1. α-quartz SiO2(0001) with 9.7 geminal silanols per nm², etch step (*O)2SiF2 + HF(g) → (*O)SiF3 + *OH (HF breaking the Si-O back bond, with a neighbouring group of the surface as the proton's relay), 1.44 nm² cell: RPBE//r2SCAN+rVV10 (remark: not checked against measurements) adsorption energy before reaction (negative if bound) -0.36 eV
2. Ge(111), with one H on each top Ge atom, etch step (*Ge)2GeBr2 + HBr(g) → (*Ge)GeBr3 + *GeH (HBr breaking the Ge-Ge back bond; once the site has reacted with 1 HBr), 1.25 nm² cell: RPBE//r2SCAN+rVV10 (remark: not checked against measurements) reactant adsorption energy (negative if bound) 0.02 eV, E(product) − E(separated reactants) 0.20 eV
3. H-terminated Si(110) except at the reaction site, reaction GeH4(g) → GeH3* + H* (dissociative adsorption) at two top atoms that face each other across a trough (bare Si and bare Si), lateral cell area of 1.25 nm²: rev-vdW-DF2//r2SCAN+rVV10 (remark: not checked against measurements) adsorption energy before reaction (negative if bound) -0.28 eV, energy of the product relative to the separated reactants -2.47 eV
4. fluorinated wurtzite ZnO(10-10) with 11.9 F/nm², ligand transfer F* + Htfac → tfac* + HF (tfac = trifluoroacetylacetonate), which hands tfac to a top Zn atom (originally bonded to 4 F and 1 O), A = 1.34 nm² per surface cell: ωB97M-V//r2SCAN+rVV10 (remark: not checked against measurements; the surface is metastable, as it has a lower form) adsorption energy before reaction (negative if bound) -1.03 eV, overall reaction energy, separated reactants to separated products -0.47 eV, final-state energy before desorption, relative to the separated reactants -0.73 eV, desorption energy of the volatile product 0.25 eV, ΔE_rxn (separated reactants → separated products, lowest-energy surface configuration found) -0.54 eV
5. β-Si3N4(0001) functionalized with 6.0 NH2 and 6.0 NH per square nanometer, reaction N-H* + SiH3(NEt2) → N-SiH3* + HNEt2 (first ligand exchange), lateral cell size 1.50 nm²: HSE06-D3(BJ)//r2SCAN+rVV10 (remark: not checked against measurements) reactant adsorption energy (negative if bound) -0.59 eV, overall reaction energy ΔE (isolated reactants → isolated products) -0.48 eV, reaction energy ΔE from non-interacting reactants to adsorbed products, desorption not included -0.78 eV, E_des of the gas-phase product 0.30 eV
6. chlorinated monoclinic HfO2(-111) surface at a Cl coverage of 9.2 nm⁻², ligand transfer Cl* + Si(CH3)3(NMe2) → NMe2* + SiCl(CH3)3, which hands NMe2 to a top Hf atom (originally bonded to 4 O and 3 Cl), A = 1.31 nm² per surface cell: rev-vdW-DF2//r2SCAN+rVV10 (remark: not checked against measurements; includes the strain of a crowded layer) adsorption energy before reaction (negative if bound) -0.45 eV, ΔE_rxn (separated reactants → separated products, lowest-energy surface configuration found) 0.69 eV